non-crystalline In–Ga–Zn oxide with [In]:[Ga]:[Zn] = 5:1:6, In atom (neighbours O at 2.04, 2.05, 2.06 and 2.07 Å; nearest metal Zn at 3.10 Å; 4.34 Å from the defect) at an O vacancy holding one H (charge 0; as H on metal; the missing O was bonded to 1 In and 3 Zn; nearest metals Zn at 1.9 Å, Zn at 2.0 Å, In at 2.2 Å, Zn at 2.2 Å and Zn at 3.1 Å) by LAK on r2SCAN geometries (remark: not checked against measurements; a learned potential made the glass; it may ionize in a larger cell; the isotropic part lacks core polarization; this form is never the stable one in HSE06) → isotropic hyperfine interaction with the indium-115 nucleus 242 MHz, A$_{min}$(¹¹⁵In) (hyperfine principal value of smallest magnitude) 238 MHz, intermediate-magnitude principal value of the ¹¹⁵In hyperfine tensor 238 MHz, principal value of A(¹¹⁵In) with the largest magnitude 249 MHz
low-density amorphous InGaZnO$_{4}$ (5.24 g/cm³), In atom (neighbours O at 2.07, 2.07, 2.13, 2.18 and 2.25 Å; nearest metal Ga at 2.92 Å; 4.97 Å from the defect) at an O vacancy (charge +1; the missing O was bonded to 1 In and 2 Zn; nearest metals Zn at 2.0 Å, In at 2.2 Å, Zn at 2.9 Å, Ga at 3.1 Å and Ga at 3.3 Å) by DFT (r2SCAN) (remark: not checked against measurements; a learned potential made the glass; it may ionize in a larger cell; this method's Ga and In couplings were 30 to 70% too small in two measured radicals; the isotropic part lacks core polarization; this form is never the stable one in HSE06) → isotropic hyperfine interaction with the indium-115 nucleus 246 MHz, A$_{min}$(¹¹⁵In) (hyperfine principal value of smallest magnitude) 244 MHz, intermediate-magnitude principal value of the ¹¹⁵In hyperfine tensor 244 MHz, principal value of A(¹¹⁵In) with the largest magnitude 250 MHz
amorphous In-Ga-O with In:Ga = 2:1, In atom (neighbours O at 2.14, 2.15, 2.17, 2.19 and 2.21 Å; nearest metal Ga at 3.31 Å; 4.74 Å from the defect) at an O vacancy (charge +1; the missing O was bonded to 3 In; nearest metals In at 1.9 Å, In at 2.1 Å, In at 2.3 Å, In at 3.4 Å and In at 3.4 Å) by HSE06 on r2SCAN geometries (remark: not checked against measurements; a learned potential made the glass; this method's Ga and In couplings were 30 to 70% too small in two measured radicals; the isotropic part lacks core polarization; this form is never the stable one in HSE06) → isotropic hyperfine interaction with the indium-115 nucleus 150 MHz, A$_{min}$(¹¹⁵In) (hyperfine principal value of smallest magnitude) 146 MHz, intermediate-magnitude principal value of the ¹¹⁵In hyperfine tensor 146 MHz, principal value of A(¹¹⁵In) with the largest magnitude 157 MHz
non-crystalline In–Ga–Zn oxide with [In]:[Ga]:[Zn] = 2:1:2, In atom (neighbours O at 2.07, 2.14, 2.15, 2.16 and 2.22 Å; nearest metal Ga at 2.93 Å; 5.01 Å from the defect) at an O vacancy (charge +1; the missing O was bonded to 3 In and 1 Zn; nearest metals In at 2.0 Å, Zn at 2.1 Å, In at 2.2 Å, In at 2.6 Å and Zn at 3.6 Å) by DFT (r2SCAN) (remark: not checked against measurements; a learned potential made the glass; this method's Ga and In couplings were 30 to 70% too small in two measured radicals; the isotropic part lacks core polarization; this form is never the stable one in HSE06) → isotropic hyperfine interaction with the indium-115 nucleus 52.8 MHz, A$_{min}$(¹¹⁵In) (hyperfine principal value of smallest magnitude) 52.2 MHz, intermediate-magnitude principal value of the ¹¹⁵In hyperfine tensor 52.6 MHz, principal value of A(¹¹⁵In) with the largest magnitude 53.6 MHz
non-crystalline In–Ga–Zn oxide with [In]:[Ga]:[Zn] = 3:1:1, In atom (neighbours O at 2.04, 2.07, 2.12 and 2.14 Å; nearest metal In at 3.26 Å; 2.08 Å from the defect) with the most spin in its sphere at an O vacancy (charge +1; the missing O was bonded to 3 In; nearest metals In at 2.1 Å, In at 2.1 Å, In at 2.1 Å, Ga at 3.5 Å and In at 3.8 Å) by HSE06 on r2SCAN geometries (remark: not checked against measurements; a learned potential made the glass; this method's Ga and In couplings were 30 to 70% too small in two measured radicals; the isotropic part lacks core polarization; this form is never the stable one in HSE06) → isotropic hyperfine interaction with the indium-115 nucleus 1261 MHz, A$_{min}$(¹¹⁵In) (hyperfine principal value of smallest magnitude) 1213 MHz, intermediate-magnitude principal value of the ¹¹⁵In hyperfine tensor 1219 MHz, principal value of A(¹¹⁵In) with the largest magnitude 1352 MHz
non-crystalline In–Ga–Zn oxide with [In]:[Ga]:[Zn] = 1:1:4, In atom (neighbours O at 2.10, 2.11, 2.16, 2.24 and 2.25 Å; nearest metal Zn at 3.12 Å; 4.42 Å from the defect) at an O vacancy (charge +1; the missing O was bonded to 2 Ga and 2 Zn; nearest metals Ga at 1.8 Å, Ga at 1.9 Å, Zn at 2.5 Å, Zn at 2.7 Å and Zn at 3.3 Å) by HSE06 on r2SCAN geometries (remark: not checked against measurements; a learned potential made the glass; it may ionize in a larger cell; this method's Ga and In couplings were 30 to 70% too small in two measured radicals; the isotropic part lacks core polarization; this form is never the stable one in HSE06) → isotropic hyperfine interaction with the indium-115 nucleus 323 MHz, A$_{min}$(¹¹⁵In) (hyperfine principal value of smallest magnitude) 316 MHz, intermediate-magnitude principal value of the ¹¹⁵In hyperfine tensor 316 MHz, principal value of A(¹¹⁵In) with the largest magnitude 336 MHz
non-crystalline In–Ga–Zn oxide with [In]:[Ga]:[Zn] = 5:1:3, In atom (neighbours O at 2.13, 2.16, 2.16, 2.20, 2.24 and 2.25 Å; nearest metal Ga at 2.90 Å; 2.87 Å from the defect) at interstitial H (charge 0; as H on metal; nearest metals Zn at 1.7 Å, In at 2.7 Å, In at 2.9 Å, Zn at 2.9 Å and In at 3.5 Å) by DFT (r2SCAN) (remark: a learned potential made the glass; the structure isn't a minimum in HSE06; this method's Ga and In couplings were 30 to 70% too small in two measured radicals; the isotropic part lacks core polarization; this form is never the stable one in HSE06) → isotropic hyperfine interaction with the indium-115 nucleus -43.6 MHz, A$_{min}$(¹¹⁵In) (hyperfine principal value of smallest magnitude) -42.5 MHz, intermediate-magnitude principal value of the ¹¹⁵In hyperfine tensor -43.6 MHz, principal value of A(¹¹⁵In) with the largest magnitude -44.7 MHz
amorphous In-Ga-O with In:Ga = 1:5, In atom (neighbours O at 2.09, 2.13, 2.16 and 2.20 Å; nearest metal Ga at 3.25 Å; 1.96 Å from the defect) with the most spin in its sphere at an O vacancy (charge +1; the missing O was bonded to 1 In and 2 Ga; nearest metals Ga at 1.8 Å, In at 2.0 Å, Ga at 2.5 Å, Ga at 3.4 Å and Ga at 3.5 Å) by DFT (r2SCAN) (remark: not checked against measurements; a learned potential made the glass; this method's Ga and In couplings were 30 to 70% too small in two measured radicals; the isotropic part lacks core polarization) → isotropic hyperfine interaction with the indium-115 nucleus 3815 MHz, A$_{min}$(¹¹⁵In) (hyperfine principal value of smallest magnitude) 3749 MHz, intermediate-magnitude principal value of the ¹¹⁵In hyperfine tensor 3754 MHz, principal value of A(¹¹⁵In) with the largest magnitude 3941 MHz
amorphous In-Zn-O with In:Zn = 1:1, In atom (neighbours O at 2.11, 2.21, 2.22, 2.51 and 2.60 Å; nearest metal Zn at 3.08 Å; 1.88 Å from the defect) with the most spin in its sphere at an O vacancy (charge +1; the missing O was bonded to 4 In; nearest metals In at 1.9 Å, In at 2.2 Å, In at 2.7 Å, In at 2.7 Å and Zn at 3.1 Å) by HSE06 on r2SCAN geometries (remark: not checked against measurements; a learned potential made the glass; it may ionize in a larger cell; this method's Ga and In couplings were 30 to 70% too small in two measured radicals; the isotropic part lacks core polarization; this form is never the stable one in HSE06) → isotropic hyperfine interaction with the indium-115 nucleus 3975 MHz, A$_{min}$(¹¹⁵In) (hyperfine principal value of smallest magnitude) 3914 MHz, intermediate-magnitude principal value of the ¹¹⁵In hyperfine tensor 3917 MHz, principal value of A(¹¹⁵In) with the largest magnitude 4093 MHz
amorphous In-Zn oxide (In:Zn = 1:5), In atom (neighbours O at 2.11, 2.11, 2.12, 2.17 and 2.32 Å; nearest metal Zn at 2.89 Å; 2.74 Å from the defect) at interstitial H (charge 0; as H on metal; nearest metals Zn at 1.6 Å, Zn at 1.8 Å, In at 2.7 Å, Zn at 2.9 Å and Zn at 2.9 Å) by LAK on r2SCAN geometries (remark: a learned potential made the glass; the structure isn't a minimum in HSE06; the isotropic part lacks core polarization; this form is never the stable one in HSE06) → isotropic hyperfine interaction with the indium-115 nucleus -55.5 MHz, A$_{min}$(¹¹⁵In) (hyperfine principal value of smallest magnitude) -53.7 MHz, intermediate-magnitude principal value of the ¹¹⁵In hyperfine tensor -54.8 MHz, principal value of A(¹¹⁵In) with the largest magnitude -57.9 MHz
amorphous In-Ga-Zn oxide (In:Ga:Zn = 1:2:1), In atom (neighbours O at 2.08, 2.10, 2.15, 2.16 and 2.18 Å; nearest metal In at 3.04 Å; 2.23 Å from the defect) at an O vacancy (charge +1; the missing O was bonded to 2 In, 1 Ga and 1 Zn; nearest metals Zn at 2.1 Å, In at 2.2 Å, In at 2.3 Å, Ga at 2.5 Å and In at 3.3 Å) by DFT (r2SCAN) (remark: not checked against measurements; a learned potential made the glass; this method's Ga and In couplings were 30 to 70% too small in two measured radicals; the isotropic part lacks core polarization; this form is never the stable one in HSE06) → isotropic hyperfine interaction with the indium-115 nucleus 277 MHz, A$_{min}$(¹¹⁵In) (hyperfine principal value of smallest magnitude) 266 MHz, intermediate-magnitude principal value of the ¹¹⁵In hyperfine tensor 268 MHz, principal value of A(¹¹⁵In) with the largest magnitude 298 MHz
non-crystalline In–Ga–Zn oxide with [In]:[Ga]:[Zn] = 1:4:1, In atom (neighbours O at 2.07, 2.08, 2.09, 2.10 and 2.29 Å; nearest metal Ga at 3.05 Å; 6.28 Å from the defect) at an O vacancy holding one H (charge 0; as H on metal; the missing O was bonded to 1 In, 1 Ga and 2 Zn; nearest metals Zn at 1.7 Å, Zn at 1.9 Å, Ga at 2.2 Å, In at 2.4 Å and Ga at 3.5 Å) by DFT (r2SCAN) (remark: not checked against measurements; a learned potential made the glass; this method's Ga and In couplings were 30 to 70% too small in two measured radicals; the isotropic part lacks core polarization; this form is never the stable one in HSE06) → isotropic hyperfine interaction with the indium-115 nucleus 106 MHz, A$_{min}$(¹¹⁵In) (hyperfine principal value of smallest magnitude) 103 MHz, intermediate-magnitude principal value of the ¹¹⁵In hyperfine tensor 103 MHz, principal value of A(¹¹⁵In) with the largest magnitude 112 MHz
amorphous In-Zn-O with In:Zn = 1:2, In atom (neighbours O at 2.06, 2.13, 2.18, 2.32 and 2.43 Å; nearest metal In at 3.18 Å; 6.34 Å from the defect) at an O vacancy (charge +1; the missing O was bonded to 1 In and 3 Zn; nearest metals Zn at 1.7 Å, In at 1.8 Å, Zn at 2.2 Å, Zn at 2.7 Å and In at 3.2 Å) by HSE06 on r2SCAN geometries (remark: not checked against measurements; a learned potential made the glass; it may ionize in a larger cell; this method's Ga and In couplings were 30 to 70% too small in two measured radicals; the isotropic part lacks core polarization; this form is never the stable one in HSE06) → isotropic hyperfine interaction with the indium-115 nucleus 55.1 MHz, A$_{min}$(¹¹⁵In) (hyperfine principal value of smallest magnitude) 54.8 MHz, intermediate-magnitude principal value of the ¹¹⁵In hyperfine tensor 55.0 MHz, principal value of A(¹¹⁵In) with the largest magnitude 55.5 MHz
non-crystalline In–Ga–Zn oxide with [In]:[Ga]:[Zn] = 2:3:1, In atom (neighbours O at 2.09, 2.16 and 2.17 Å; nearest metal Zn at 3.15 Å; 2.15 Å from the defect) with the most spin in its sphere at an O vacancy holding one H (charge 0; as H on metal; the missing O was bonded to 2 Ga and 1 Zn; nearest metals Zn at 2.1 Å, In at 2.1 Å, In at 2.5 Å, Ga at 3.2 Å and Ga at 3.6 Å) by DFT (r2SCAN) (remark: not checked against measurements; a learned potential made the glass; this method's Ga and In couplings were 30 to 70% too small in two measured radicals; the isotropic part lacks core polarization; this form is never the stable one in HSE06) → isotropic hyperfine interaction with the indium-115 nucleus 5739 MHz, A$_{min}$(¹¹⁵In) (hyperfine principal value of smallest magnitude) 5656 MHz, intermediate-magnitude principal value of the ¹¹⁵In hyperfine tensor 5663 MHz, principal value of A(¹¹⁵In) with the largest magnitude 5899 MHz
amorphous In-Ga-Zn oxide (In:Ga:Zn = 3:2:1), In atom (neighbours O at 2.03, 2.05, 2.17, 2.21, 2.31 and 2.47 Å; nearest metal In at 3.07 Å; 4.82 Å from the defect) at an O vacancy (charge +1; the missing O was bonded to 2 In, 1 Ga and 1 Zn; nearest metals Ga at 2.0 Å, Zn at 2.5 Å, In at 2.7 Å, In at 3.1 Å and In at 3.6 Å) by HSE06 on r2SCAN geometries (remark: not checked against measurements; a learned potential made the glass; it may ionize in a larger cell; this method's Ga and In couplings were 30 to 70% too small in two measured radicals; the isotropic part lacks core polarization; this form is never the stable one in HSE06) → isotropic hyperfine interaction with the indium-115 nucleus 171 MHz, A$_{min}$(¹¹⁵In) (hyperfine principal value of smallest magnitude) 169 MHz, intermediate-magnitude principal value of the ¹¹⁵In hyperfine tensor 169 MHz, principal value of A(¹¹⁵In) with the largest magnitude 176 MHz
non-crystalline In–Ga–Zn oxide with [In]:[Ga]:[Zn] = 1:3:6, In atom (neighbours O at 2.03, 2.06, 2.09 and 2.14 Å; nearest metal Zn at 3.19 Å; 5.13 Å from the defect) at an O vacancy (charge +1; the missing O was bonded to 4 Zn; nearest metals Zn at 1.9 Å, Zn at 2.0 Å, Zn at 2.3 Å, Zn at 2.5 Å and Zn at 2.6 Å) by DFT (r2SCAN) (remark: not checked against measurements; a learned potential made the glass; it may ionize in a larger cell; this method's Ga and In couplings were 30 to 70% too small in two measured radicals; the isotropic part lacks core polarization; this form is never the stable one in HSE06) → isotropic hyperfine interaction with the indium-115 nucleus 193 MHz, A$_{min}$(¹¹⁵In) (hyperfine principal value of smallest magnitude) 192 MHz, intermediate-magnitude principal value of the ¹¹⁵In hyperfine tensor 193 MHz, principal value of A(¹¹⁵In) with the largest magnitude 195 MHz